formula & symmetry & case & functional & result & lab value \\
\hline
UNa2F8 & I4/mmm & +3.6% biaxial (001) strain at constant perpendicular cell length & PBEsol & calculated bandgap 2.80 eV & - \\
SnAsS3 & C2/m & - & TASK & calculated bandgap 1.84 eV & - \\
Nb3Mo2WC2N4 & Cm & - & HSE06 & D(E) averaged from about 0.4 eV below to about 0.4 eV above EF 0.231 states/eV per atom & - \\
CuNaSe & P6_3/mmc & - & PET-OMAD-S (machine-learned potential) & E_f -0.59 eV per atom & - \\
ZnPbTe2 & C2/m & - & SevenNet-0 (machine-learned potential) & V/N 32.7 Å^3/atom & - \\
Ba2AlBi5 & I4mm & - & PET-OMat-S (machine-learned potential) & Voigt–Reuss–Hill shear modulus 14.56 GPa; Young's modulus E in the Hill approximation 38.14 GPa; C11 65.39 GPa; C12 31.38 GPa; C13 15.92 GPa; C33 50.34 GPa & - \\
Mo3Hf2 & R-3m & - & r2SCAN & D(E) averaged from about 0.2 eV below to about 0.2 eV above EF 0.884 states/eV per atom & - \\
AlCuS2 & R3m & - & vdW-DF-C09 & calculated bandgap 1.42 eV & AlCuS2 (chalcopyrite): band gap 3.5 eV (approximate) \\